DFT results

Compound	Space group	Case	Theory	Remark	Result
Ag2SbScSe4	Ama2	-	DFT-PBEsol	doubtful: the gap is so narrow that the bands may be inverted	m_h* (harmonic average over directions) 0.369 m0
corundum-type Mg4Ta2O9	P-3c1	-	DFT-PBEsol	doubtful	m_h* (harmonic average over directions) 2.724 m0
KLiCrO4	I-4	+1% biaxial strain in the (001) plane	HSE03	doubtful	m_h* (harmonic average over directions) 5.948 m0
C6H18AlCl3N2	Pnma	uniaxially strained by -1% along [100]	optB88-vdW	doubtful	m_h* (harmonic average over directions) 3.121 m0
Mo1 O8 Ta2	Cmm2	under biaxial strain of +0.8% in the (100) plane	DFT (r2SCAN)	-	m_h* (harmonic average over directions) 2.434 m0; elastic strain energy 1.910 meV/atom; average in-plane normal stress (+ tensile, − compressive) 2.983 GPa
Ba4 Ge3 N8 Si1	P-4	-	LAK	-	m_h* (harmonic average over directions) 1.550 m0
Ag1 C2 K1 N2	R-3m	-	AM05	-	m_h* (harmonic average over directions) 2.894 m0
Ba1 Ca1 O6 Ti2	Amm2	under biaxial strain of -1.5% in the (010) plane	DFT-PBEsol	-	m_h* (harmonic average over directions) 1.223 m0; elastic strain energy 6.016 meV/atom; average in-plane normal stress (+ tensile, − compressive) -5.175 GPa
Ge1 Mg2 O6 Si1	P1	uniaxially strained by -0.75% along [001]	DFT-PBEsol	doubtful: it relaxed to a cell whose proportions differ from the given one's by over 8%	m_h* (harmonic average over directions) 1.446 m0; elastic strain energy 0.118 meV/atom; uniaxial normal stress (compression negative) -0.679 GPa
CsCN	Pmmn	-	r2SCAN-L	doubtful	m_h* (harmonic average over directions) 2.429 m0
SrZnO2 (strontium zinc oxide)	R-3m	under biaxial strain of +2% in the (10-10) plane	DFT-PBEsol	-	m_h* (harmonic average over directions) 1.346 m0; elastic strain energy 6.072 meV/atom; average in-plane normal stress (+ tensile, − compressive) 2.687 GPa
B5PAs2Sb2	Imm2	-	MS2	-	m_h* (harmonic average over directions) 0.255 m0
Pb2 S1 Se2 Te1 Zn2	Amm2	-	DFT-PBEsol	doubtful	m_h* (harmonic average over directions) 0.552 m0
Li2 Mg1 Na2 Te4 Zn1	Cm	uniaxially strained by +3.6% along [010]	r2SCAN+rVV10	-	m_h* (harmonic average over directions) 0.570 m0; elastic strain energy 4.743 meV/atom; uniaxial normal stress (compression negative) 1.564 GPa
Hg2 Mg6 S7 Se1	P3m1	-	DFT-PBEsol	-	m_h* (harmonic average over directions) 0.460 m0
Li3PSe4 (lithium tetraselenophosphate)	Pmn2_1	-	DFT (r2SCAN)	-	m_h* (harmonic average over directions) 1.167 m0; VRH shear modulus G 11.32 GPa; aggregate Young's modulus Y (VRH) 29.90 GPa; Hill-averaged Poisson ratio 0.321; longitudinal sound velocity v_l (polycrystalline) 3.609 km s⁻¹
Hg3 Sb4 Sc2	P-43m	-	vdW-DF2	-	m_h* (harmonic average over directions) 0.139 m0
SiP2O7 (silicon pyrophosphate)	P6_3/m	under biaxial strain of +2% in the (0001) plane	WC	doubtful	m_h* (harmonic average over directions) 1.797 m0
InS (indium monosulfide)	Pnnm	[010]–[001] shear strain: +4.5%	mBEEF	-	m_h* (harmonic average over directions) 0.594 m0
C10H8As3O6Nb	C2	-	r2SCAN+D3(BJ)	doubtful	m_h* (harmonic average over directions) 6.552 m0
Ba1 Mn1 O8 S2	R-3	-	DFT (r2SCAN)	doubtful	m_h* (harmonic average over directions) 3.758 m0
tetragonal LaVO4	I41/amd	-	vdW-DF-cx	doubtful	m_h* (harmonic average over directions) 1.516 m0
C7H7IN2S	P-1	at p = 2 GPa	r2SCAN+D3(BJ)	-	m_h* (harmonic average over directions) 1.968 m0
Bi1 F5 Sr1	Immm	-	GLLB-SC	-	m_h* (harmonic average over directions) 0.838 m0
O4 S3 Te1 Zr4	I4mm	-	LDA (VWN)	-	m_h* (harmonic average over directions) 0.523 m0
Pb2AlNbO6	Fm-3m	+2.4% uniaxial strain along [110], other dimensions held	DFT-PBEsol	-	m_h* (harmonic average over directions) 0.417 m0; elastic strain energy 6.087 meV/atom; uniaxial normal stress (compression negative) 7.100 GPa
Mg5Se4Te	I4/mmm	-	DFT (r2SCAN)	doubtful	m_h* (harmonic average over directions) 0.410 m0
Ge2 Pb1 S1 Se2	P3m1	-	DFT (r2SCAN)	doubtful: the gap is so narrow that the bands may be inverted	m_h* (harmonic average over directions) 0.112 m0
Br8 C10 N2	P2_1/c	at p = 2 GPa	DFT (LDA)	doubtful	m_h* (harmonic average over directions) 2.162 m0
C16H11N3	P-1	at p = 4 GPa	DFT (r2SCAN)	-	m_h* (harmonic average over directions) 1.534 m0
Cs1 N1 Si1	P4/nmm	-	hybrid DFT (HSE06)	doubtful	m_h* (harmonic average over directions) 2.427 m0
Pt1 Se6 Sn1 Zr1	P312	-	TM	-	m_h* (harmonic average over directions) 0.464 m0